| formula | space group | system | method | remark | relative energy E<sub>rel</sub> (reference: Fm-3m ordering) [meV/atom] |
|---|---|---|---|---|---|
| MgSr2TeO6 | P4/mmm | P4/mmm order with 67% unlike pairs | vdW-DF-cx | doubtful: it includes the strain energy of another functional's geometry | 132.3 |
| tetragonal BaO<sub>6</sub>PbSn<sub>2</sub> | P4/mmm, No. 123 | P4/mmm order with 67% unlike pairs | PET-OMat-S (machine-learned potential) | - | 1.429 |
| tetragonal AgBr<sub>6</sub>Rb<sub>2</sub>Sc | P4/mmm, No. 123 | P4/mmm order with 67% unlike pairs | HSE06 hybrid DFT | doubtful: it includes the strain energy of another functional's geometry | 23.73 |
| tetragonal O<sub>6</sub>Sr<sub>2</sub>TiZr | P4/mmm, No. 123 | P4/mmm order with 33% unlike pairs | TPSS | doubtful: it includes the strain energy of another functional's geometry | 20.48 |
| tetragonal Ca<sub>2</sub>O<sub>6</sub>SiTi | P4/mmm, No. 123 | P4/mmm order with 67% unlike pairs | revPBE | doubtful: it includes the strain energy of another functional's geometry | 26.75 |
| tetragonal BaHf<sub>2</sub>O<sub>6</sub>Sr | P4/mmm, No. 123 | P4/mmm order with 67% unlike pairs | DFT (PBE) | - | -1.617 |
| tetragonal O<sub>6</sub>Pb<sub>2</sub>SbSc | P4/mmm, No. 123 | P4/mmm order with 33% unlike pairs | DFT (PBEsol) | doubtful: it includes the strain energy of another functional's geometry | 66.92 |
| BaCaTi2O6 | #123 | P4/mmm configuration, 67% heteroatomic pairs | MACE-MPA-0+D3(BJ) (machine-learned potential) | - | -5.781 |
| tetragonal Ba<sub>2</sub>O<sub>6</sub>SnZr | P4/mmm, No. 123 | P4/mmm order with 67% unlike pairs | LAK | doubtful: it includes the strain energy of another functional's geometry | 7.354 |
| cubic MnPd<sub>2</sub>Sb | Pm-3m, No. 221 | - | DFT (PBEsol) | doubtful: it includes the strain energy of another functional's geometry | 55.96 |
| Sr2HfTiO6 | P4/mmm | P4/mmm order with 33% unlike pairs | DFT (PBE) | - | 11.24 |
| tetragonal Ba<sub>2</sub>BiO<sub>6</sub>Y | P4/mmm, No. 123 | P4/mmm order with 67% unlike pairs | DFT (PBEsol) | - | 40.86 |
| tetragonal CaLi<sub>2</sub>Si | P4/mmm, No. 123 | P4/mmm order with 33% unlike pairs | DFT (PBEsol) | doubtful: it includes the strain energy of another functional's geometry | 338.3 |
| tetragonal MoO<sub>6</sub>W | P4/mmm, No. 123 | P4/mmm order with 33% unlike pairs | r2SCAN meta-GGA | - | -0.956 |
| tetragonal AgBr<sub>6</sub>Cs<sub>2</sub>Y | P4/mmm, No. 123 | P4/mmm order with 33% unlike pairs | vdW-DF | doubtful: it includes the strain energy of another functional's geometry | 47.89 |
| tetragonal CoRu<sub>2</sub>Sn | P4/mmm, No. 123 | - | optB88-vdW | doubtful: it includes the strain energy of another functional's geometry | 75.30 |
| tetragonal AgCl<sub>6</sub>Cs<sub>2</sub>Sc | P4/mmm, No. 123 | P4/mmm order with 67% unlike pairs | DFT-LDA | doubtful: it includes the strain energy of another functional's geometry | 21.98 |
| SrPbTi2O6 | P4/mmm | P4/mmm order with 67% unlike pairs | PET-OMAD-S (machine-learned potential) | - | 0.460 |
| tetragonal Cl<sub>6</sub>Cs<sub>2</sub>LiSb | P4/mmm, No. 123 | P4/mmm order with 67% unlike pairs | PBE+D3 | - | 37.52 |
| tetragonal cesium silver antimony bromide | P4/mmm, No. 123 | P4/mmm order with 67% unlike pairs | PET-MAD-S 1.6 (machine-learned potential) | - | 16.44 |
| tetragonal Ca<sub>6</sub>GeO<sub>2</sub>Sn | P4/mmm, No. 123 | P4/mmm order with 33% unlike pairs | DFT (PBEsol) | - | -3.147 |
| tetragonal BST50 | P4/mmm, No. 123 | P4/mmm order with 33% unlike pairs | PET-OMat-S (machine-learned potential) | - | -6.324 |
| tetragonal BiCs<sub>2</sub>I<sub>6</sub>Na | P4/mmm, No. 123 | P4/mmm order with 33% unlike pairs | PBEsol+D3 | doubtful: it includes the strain energy of another functional's geometry | 67.76 |
| tetragonal AsAuCs<sub>2</sub>I<sub>6</sub> | P4/mmm, No. 123 | P4/mmm order with 33% unlike pairs | PW91 | doubtful: it includes the strain energy of another functional's geometry | 11.45 |
| tetragonal CLYC | P4/mmm, No. 123 | P4/mmm order with 67% unlike pairs | r2SCAN meta-GGA | - | 43.55 |
| LiAg2Al | Pm-3m | - | DFT (PBEsol) | doubtful: it includes the strain energy of another functional's geometry | 66.70 |
| tetragonal BiBr<sub>6</sub>Cs<sub>2</sub>Tl | P4/mmm, No. 123 | P4/mmm order with 33% unlike pairs | DFT (PBE) | - | 77.14 |
| BaSrZr2O6 | P4/mmm | P4/mmm order with 33% unlike pairs | PET-MAD-S 1.6 (machine-learned potential) | - | -4.056 |
| tetragonal LiO<sub>6</sub>ReSr<sub>2</sub> | P4/mmm, No. 123 | P4/mmm order with 67% unlike pairs | DFT-LDA | doubtful: it includes the strain energy of another functional's geometry | 198.2 |
| Pd2LiBi | Pm-3m | - | DFT (PBE) | doubtful: it includes the strain energy of another functional's geometry | 76.46 |
| tetragonal Mo<sub>3</sub>Ta | P4/mmm, No. 123 | - | SevenNet-l3i5 (machine-learned potential) | - | -16.26 |
| Cs2AgSbCl6 | P4/mmm | P4/mmm order with 33% unlike pairs | DFT (PBEsol) | - | 48.37 |